First-principles data

Calculations on a single Ni adatom at a close-packed step of Ir(100) with transition-state theory on PBEsol with r²SCAN+rVV10's prefactor (remark: the same calculation in r2SCAN+rVV10 missed its lab check on barriers; functionals disagree on its spin) yield a hop frequency per pathway along the bottom of the step at 25 °C of 0.065 s⁻¹, a hop frequency per pathway along the bottom of the step at 100 °C of 44 s⁻¹, a hop frequency per pathway along the bottom of the step at 250 °C of 74000 s⁻¹ and a hop frequency per pathway along the bottom of the step at 400 °C of 4.6e+06 s⁻¹.

Calculations on a single indium adatom at an A-type step, with its square microfacet, on Au(111) with transition-state theory on RPBE with r²SCAN+rVV10's prefactor (remark: the same calculation in r2SCAN+rVV10 missed its lab check on barriers) yield a hop frequency per pathway along the bottom of the step at 25 °C of 1.9e+09 s⁻¹, a hop frequency per pathway along the bottom of the step at 100 °C of 8.1e+09 s⁻¹, a hop frequency per pathway along the bottom of the step at 250 °C of 4.3e+10 s⁻¹ and a hop frequency per pathway along the bottom of the step at 400 °C of 1.1e+11 s⁻¹.